Computed values

- barium yttrium oxide (Cmcm), F replacing O (F<sub>O</sub>) (next to 2 Y), 1/16 substitution: DFT (PBEsol) substitution energy 0.08 eV
- D022 NbPd<sub>3</sub> (I4/mmm), Hf replacing Pd (Hf<sub>Pd</sub>) (site 1 of 2), 1/27 substitution: DFT (r2SCAN) substitution energy 0.46 eV
- CuIn<sub>2</sub>AsS<sub>2</sub> (I-4m2), P replacing S (P<sub>S</sub>), 1/10 substitution: hybrid DFT (HSE06) (remark: doubtful: it includes the strain energy of another functional's geometry) substitution energy 1.80 eV
- fcc copper, substitutional Rh (Rh<sub>Cu</sub>), 1/27 substitution: PET-OMat-S (machine-learned potential) substitution energy 0.04 eV
- rubidium hexafluorozirconate (P-3m1), S replacing F (S<sub>F</sub>), 1/18 substitution: DFT (PBEsol) substitution energy 5.59 eV
- V<sub>5</sub>Se<sub>4</sub> (I4/m), Cu replacing vanadium (Cu<sub>V</sub>) (7-fold site), 1/15 substitution: DFT (PBEsol) substitution energy 1.33 eV
- BaCaMnTe<sub>3</sub> (Cmcm), Sb replacing Te (Sb<sub>Te</sub>) (6-fold site), 1/18 substitution: DFT (r2SCAN) (remark: not the ground state) substitution energy 1.85 eV
- inverse perovskite Ba<sub>3</sub>PbO (Pm-3m), Sb replacing Pb (Sb<sub>Pb</sub>), 1/7 substitution: MS-B86bl (remark: doubtful: it includes the strain energy of another functional's geometry) substitution energy -0.74 eV